Q: What does r²SCAN ΔSCF on r²SCAN+rVV10 geometries give for a surface Zr atom (bonded to 6 O, and to O of the adsorbate; 1.7 Å below the adsorbate-free surface's top heavy atom) beside intact adsorbed MeOH on ZrO2(-111) (monoclinic, hydroxylated, bridging OH at 4.5 nm⁻²) (coverage 0.75 × 10¹⁴ cm⁻²) (remark: its lab check passed, but had no case like this; its calibration, in a metal, may not carry over; a bond of the surface opens; less sure for a transition metal in a compound)?
A: The EB(Zr 3d5/2) (adsorbate-free surface E_vac = 0, calibrated to one experimental line) is 186.15 eV.